Simulation summary

1. third transition state (TS3) in the mechanism by which H3PO4 breaks the Al–N bond of AlCl2(H2O)-NH2 (a cluster representing AlN) in water, 3 further explicit waters, etchant at 1 mol/L, a path on which the metal first binds the new group; at this point: Al-N breaks and H transfer: ωB97M-V/SMD//B3LYP-D4 Al-N Wiberg bond order (bond to the leaving group) 0.10, intrinsic atomic orbital charge on the central Al 1.21 e, intrinsic atomic orbital charge on the leaving N -0.83 e
2. 1st TS of Al-N scission in AlN wet etching (etchant HF, water solvent, cluster model Al(OH)$_{2}$(H$_{2}$O)-NH$_{2}$), 3 further explicit waters, etchant at 1 mol/L, a path on which the metal first binds the new group; at this point: Al-F forms and H transfer: ωB97M-V/SMD//B3LYP-D4 Al-N Wiberg bond order (bond to the leaving group) 0.37, intrinsic atomic orbital charge on the central Al 1.52 e, intrinsic atomic orbital charge on the leaving N -0.82 e, Al-F Wiberg bond order (forming bond) 0.14
3. initial intermediate of Al-N bond oxidation by Br2 in the AlN cluster AlCl2(H2O)-NH2 in water, 3 further explicit waters, etchant at 1 mol/L, multistep oxidation; at this point: with the bond whole and no new group other than water on the metal: ωB97M-V/SMD//B3LYP-D4 Al-N Wiberg bond order (bond to the leaving group) 0.38, intrinsic atomic orbital charge on the central Al 1.19 e, intrinsic atomic orbital charge on the leaving N -0.75 e